compound & symmetry & functional & atomic volume [Å3/atom] \\
\hline
K2AgPdF5 & P4/mmm & r²SCAN+rVV10 & 17.7 \\